First-principles data

According to PBEsol, CoMo (space group Pm-3m, #221) (remark: not the ground state; without LO-TO splitting) has a highest-frequency Γ mode without LO–TO splitting of 152 cm⁻¹.
At the RPA@r2SCAN level, HfMoB4 (space group P6/mmm, #191) shows a ΔE_f of -0.63 eV atom⁻¹.
At the optB86b-vdW level, Zr3Ru3Ir3AlIn2 (space group Imm2, #44) shows a DOS near E_F (about ±0.4 eV) of 0.215 states/eV per atom.
At the r²SCAN level, SiGeN2 (space group Pmn21, #31) shows a hole effective mass (harmonic mean over directions) of 0.366 m_e, a frequency of the highest optical mode at Γ in the computed cell of 985.6 cm⁻¹ and a SiN–GeN mixing energy (Pnnm endmembers as reference) of -18.09 meV/atom.
At the r2SCAN+rVV10 level, NiCuIn4 (space group P4/mmm, #123) shows a DOS near E_F (about ±0.2 eV) of 0.333 states/eV per atom.
According to HSE06, LiTiPdTl (space group F-43m, #216) has a calculated minimum vertical band gap of 1.329 eV and a hole effective mass (harmonic mean over directions) of 0.777 m_e.
At the OFR2 level, Sc6Ga2N (space group Fm-3m, #225) ((001) in-plane biaxial strain of -0.5%) shows a DOS near E_F (about ±0.2 eV) of 0.928 states/eV per atom.
At the r2SCAN+D4 level, AlGa3Se4 (space group C2, #5) shows a lowest zone-centre optic mode frequency (negative when imaginary) of -96.28 cm⁻¹, an average ε_∞ of 9.028 and a n_∞ (orientational average) of 3.005.
According to PBEsol, Mn2YBiO6 (space group R3, #146) has a lowest zone-centre optic mode frequency (negative when imaginary) of 110.3 cm⁻¹.
At the N12-SX level, Mg2Hg2Se3Te (space group R3m, #160) shows a calculated minimum vertical band gap of 0.826 eV.
According to PBE0-1/3, LiAgPb2Br6 (space group R3) has a calculated minimum vertical band gap of 5.310 eV.
According to SevenNet-0 (machine-learned potential), MgYPdAg (space group F-43m, #216) (remark: without LO-TO splitting) has a highest-frequency Γ mode without LO–TO splitting of 198 cm⁻¹.
At the r²SCAN level, orthorhombic SrZrO3 (space group Pnma, #62) ((001) in-plane biaxial strain of +1%) shows a lowest zone-centre optic mode frequency (negative when imaginary) of 93.53 cm⁻¹, an average ε_∞ of 4.246 and a n_∞ (orientational average) of 2.061.
According to HSE06, Pb3CdTe2S2 (space group Pmmm) (remark: doubtful: the cell and its end members may not have kept one structure) has a Pb3CdS4–Pb3CdTe4 mixing energy (Pmmm endmembers as reference) of 116.0 meV/atom.
According to SevenNet-0 (machine-learned potential), InGa2AlSb2As2 (space group Cm, #8) has a Debye temperature from elastic constants of 210.0 K.
At the r²SCAN level, HgPb3S3Se (space group Pmmm, #47) shows a density ρ of 7.983 g/cc, an average distance from each atom to its closest neighbor of 2.927 Å, a cell parameter a of 4.203 Å, a lattice parameter b of 5.904 Å, a c-axis length of 8.359 Å and a mean distance d_avg of the 6 nearest atoms from the Hg site of 2.913 Å.
According to PBEsol, LaLu3O6 (space group Pmn21, #31) ((100) in-plane biaxial strain of +2%) has a mean atomic volume of 13.1 Å³/atom.
At the HSE06 level, Ti3Rh2Pt (space group P4/mmm) shows a DOS near E_F (about ±0.2 eV) of 0.841 states/eV per atom.
According to r²SCAN, Y2Sc2Se3S (space group Pm, #6) ((001) in-plane biaxial strain of -2%) has a DOS near E_F (about ±0.2 eV) of 0.249 states/eV per atom, an energy difference ΔE with respect to the unstrained lattice of 8.095 meV/atom and an average in-plane stress (tensile positive) of -3.021 GPa.
According to PET-MAD-S 1.6 (machine-learned potential), LiBeZrAu (space group F-43m, #216) has a polycrystalline shear modulus in the Voigt-Reuss-Hill approximation of 19.77 GPa, an E_Hill of 56.06 GPa, an elastic modulus C11 of 128.1 GPa, an elastic modulus C12 of 106.5 GPa, an elastic modulus C44 of 29.67 GPa and a Poisson's ratio (Voigt–Reuss–Hill average) of 0.418.
At the HSE06 level, AgAuSn (space group R-3m, #166) (remark: doubtful: it includes the strain energy of another functional's geometry) shows a ΔE_f of -0.03 eV atom⁻¹.
According to MACE-MPA-0 (machine-learned potential), LaIrAsO (space group P4/nmm, #129) has an elastic modulus C44 of 45.09 GPa, a Poisson's ratio (Voigt–Reuss–Hill average) of 0.301, a longitudinal sound speed in the polycrystalline material of 4.401 km/s, an isotropic aggregate V_S of 2.349 km/s and a Debye temperature from elastic constants of 298.1 K.
At the HSE06 level, CrB-type YSi (space group Cmcm) (+0.8% uniaxial strain along [100]) shows a lowest zone-centre optic mode frequency (negative when imaginary) of 152.6 cm⁻¹.
At the r²SCAN level, CsRbNa4Cu2S4 (space group Cmmm, #65) shows a density ρ of 2.857 g/cc, an average distance from each atom to its closest neighbor of 2.557 Å, a cell parameter a of 6.931 Å, a lattice parameter b of 13.69 Å, a c-axis length of 6.931 Å and an average distance d_avg from Cs to the 4 nearest atoms of 3.466 Å.